## hafnon (hafnium silicate), bromine hopping between interstitial positions, path: the lowest for long-range travel along one line, charge +1
r²SCAN results
remark: not checked against measurements
migration barrier: 0.25 eV

## zircon-type ZrSiO₄, hydrogen hopping between interstitial positions, path: the lowest for long-range travel, charge -1
r²SCAN results
remark: not checked against measurements
migration barrier: 0.38 eV
migration volume (positive if pressure raises the barrier): -0.7 Å³
slope of the migration barrier with tensile biaxial strain in the (001) plane: -11 meV/%
slope of the migration barrier with tensile strain under uniaxial stress along [100]: -5 meV/%

## orthorhombic titanium disilicide in Fddd, no. 70, vacancy-mediated migration of antimony, substitutional on the Si site, paired with V_Si, lattice parameters a < b < c
RPBE on r2SCAN geometries results
remark: not checked against measurements; activation energies built on it missed their lab check
migration barrier (within the (001) plane): 0.94 eV
upper bound on the migration barrier (in all three dimensions): 1.02 eV
top of the highest hop in which the guest moves (above the lowest guest-vacancy pair): 0.77 eV

## hexagonal tungsten carbide in P6̄m2, no. 187, vacancy-mediated migration of germanium, W-site substitutional–vacancy pair, vacancy also on the W site
r²SCAN results
remark: not checked against measurements; activation energies built on it missed their lab check
migration barrier (within the (001) plane): 3.47 eV
upper bound on the migration barrier (in all three dimensions): 4.35 eV
top of the highest hop in which the guest moves (above the lowest guest-vacancy pair): 0.49 eV

## cubic tungsten mononitride in Pm3̄m, no. 221, bismuth hopping between interstitial positions
RPBE on r2SCAN geometries results
remark: not checked against measurements; a lower path may be missing
migration barrier (in all three dimensions): 4.14 eV
solution energy at the highest saddle (against bulk Bi): 11.14 eV
migration barrier as a true interstitial, never resting on a host atom's site: 4.25 eV

## trigonal tantalum hemicarbide in P3̄m1, no. 164, gallium hopping between interstitial positions
r²SCAN results
remark: not checked against measurements
migration barrier (within the (001) plane): 3.48 eV
upper bound on the migration barrier (in all three dimensions): 3.89 eV
solution energy at the highest saddle (against bulk Ga): 8.51 eV

## sphalerite (zinc sulfide), silver hopping between interstitial positions, path: the lowest for long-range travel, charge +1
PBEsol results
remark: an unconfirmed saddle; not checked against measurements
migration barrier: 0.26 eV

## tetragonal titanium trialuminide in I4/mmm, no. 139, vacancy-mediated migration of osmium, from substitutional Os on the Al sublattice plus an Al vacancy, the most stable pair having Os on an Ti site
RPBE on r2SCAN geometries results
remark: not checked against measurements; activation energies built on it missed their lab check
migration barrier (within the (001) plane): 1.51 eV
upper bound on the migration barrier (in all three dimensions): 1.87 eV
top of the highest hop in which the guest moves (above the lowest guest-vacancy pair): 1.51 eV